PBEsol gives the Ca2Al3(1 0 0) surface (space group Fdd2) (10.1 Å film) a vacuum work function of 3.17 eV. BLYP predicts that the Ag4Zn(1 1 0) surface (space group C2/m) (10.2 Å film) has a vacuum work function of 3.93 eV. vdW-DF3-opt2 predicts that a film with its surfaces parallel to the (11-20) planes of Ba6Pd2Zn (about 8 Å thick (on the ordered crystal's own axes)) has a vacuum work function of 2.49 eV. r2SCAN+SOC predicts that the AuAg2In(1 0 0) surface (space group I4/mmm) (8.2 Å film) has a vacuum work function of 4.46 eV. r2SCAN predicts that a film with its surfaces parallel to the (001) planes of CoSe2 (about 10 Å thick, with Te for the outermost Se) has a vacuum work function of 5.07 eV. r2SCAN gives a film with its surfaces parallel to the (101) planes of CaCu4Zn2 (about 8 Å thick (on the ordered crystal's own axes), with Mn for the outermost Cu) a vacuum work function of 3.95 eV. BLYP predicts that the Sc3Au2Cu(1 1 0) surface (space group P4/mmm) (4.7 Å film) has a vacuum work function of 2.67 eV. HSE06 gives the Hf5In(10-10) surface (space group P-62m) (18.8 Å film) a vacuum work function of 3.10 eV. HSE06 predicts that the (10-10) surface of HfCu2Al (space group P63/mmc) (7.2 Å film) has a vacuum work function of 3.92 eV. vdW-DF3-opt2 predicts that the Zr2TiNbN4(1 1 0) surface (space group P4mm) (4.4 Å film) has a vacuum work function of 3.26 eV. PBEsol gives the CoAu8(1 0 0) surface (space group I4/mmm) (17.4 Å film) (remark: not the ground state) a vacuum work function of 5.13 eV. HSEsol gives the (110) surface of Ca3MgIn4 (space group P4/mmm) (10.5 Å film) (remark: doubtful: the cells may differ in a second way, such as a distortion that only some of them made, so their differences needn't come from the stated change) a vacuum work function of 3.26 eV.